DFT results

4H-SiC in P6_3mc, substitutional Pt impurity at the Si site, 4H polytype, charge +1, spin 1/2, on the hexagonal site of Si, about Cs symmetry, nucleus: Si with 4 C at 1.86 to 1.88 Å, 3.15 Å from the atom with the most spin; DD-PBE0 on HSE06 geometries; local spin population from Voronoi analysis: 0.014 electrons
monoclinic HfO2, C–Y complex (C_O–Y_Hf), charge +2, spin 1/2, on the O site with 3 Hf at a mean 2.08 Å, about C1 symmetry, nucleus: Y with 6 O at 2.14 to 2.29 Å and 1 C at 2.66 Å, part of the defect, 2.66 Å from the atom with the most spin; HSE06 hybrid DFT; local spin population from Voronoi analysis: -0.001 electrons; atomic p spin population ρp (PAW sphere): -0.001 electrons; d contribution to the site's PAW-sphere spin magnetisation: -0.001 electrons; f component of the site's PAW-sphere spin magnetisation: 0.001 electrons